silver iodide in #216 / HSE06 / computed band gap 2.51 eV [lab value: band gap = 2.91 eV (γ (zincblende), liquid-helium temperature where available)]
HfCO4 in Pmmm, at 5 GPa / PBEsol / computed band gap 0.00 eV
Zn2CdMg3O6 in #156, at 7.5 GPa / PBE / computed band gap 1.83 eV
ordered In0.5Ga0.5P0.5As0.5 in #156, uniaxial strain ∥ [0001]: -2% / HSE06@PBE / computed band gap 0.87 eV
Sn4AsF4Cl in Cm, +2% biaxial strain in the (010) plane / HSE06@PBE / computed band gap 1.04 eV
PdTe in R-3m / rev-vdW-DF2 / computed band gap 0.00 eV [lab value: PdTe (NiAs type, P63/mmc): band gap = 0 eV (a metal, no gap)]
ordered VS0.5Se1.5 in #156, +2% (0001) biaxial strain, out-of-plane dimension fixed / optB86b-vdW / computed band gap 0.00 eV
HfTiN2 in C2/m, on the lattice of HfZrN2 / r²SCAN / computed band gap 0.00 eV
beta-Ge3N4 in P63/m, started as P63 / GLLB-SC / computed band gap 3.64 eV
Ruddlesden-Popper Ba2ZrO4 in I4/mmm / HSE06@PBE / computed band gap 4.97 eV
GeSiO4 in P-421m, at 2.5 GPa / PBE / computed band gap 3.07 eV
GaYN2 in #115 / PBEsol / computed band gap 0.37 eV
FeSi-type osmium monosilicide / GW (G0W0@PBE) / computed band gap 0.83 eV [lab value: band gap = 0.34 eV (cubic FeSi type, 300 K)]
AgAs3 in #221 / PBE+D3 / computed band gap 0.00 eV
ordered Sn0.75Si0.25O2 in #148, (0001)-plane biaxial strain: +0.8% / HSE06@PBE / computed band gap 2.81 eV
AuSbSSe in #160, at 3 GPa / HSE06@PBE / computed band gap 0.95 eV
Co3NiSi8 in Cmmm, +2% uniaxial strain along [100] / PBEsol / computed band gap 0.00 eV
Ti5HfSi6 in #47 / r²SCAN / computed band gap 0.00 eV
ordered Sn0.5Ge0.5Bi2Te4, two-dimensional (2D) nanosheet, ε = +2% along the shortest lattice translation, zero transverse strain / HSE06 / computed band gap 0.92 eV
AlBN2 in #187, at 4 GPa / HSE06@PBE / computed band gap 3.37 eV
Ga6PNAs3Sb in #8, (010)-plane biaxial strain: +0.5% / PBE / computed band gap 0.00 eV
ordered MgS0.5Se0.5 in #156, +2% axial strain along [0001] at fixed cross-section / r²SCAN+D3(BJ) / computed band gap 3.45 eV
Sc3AlGaN5 in Imm2, +1.5% biaxial strain in the (010) plane / PW91 / computed band gap 0.81 eV
TiSSe, sheet / GFN1-xTB (tight binding) (remark: doubtful: so small a gap may close between the k-points) / computed band gap 0.08 eV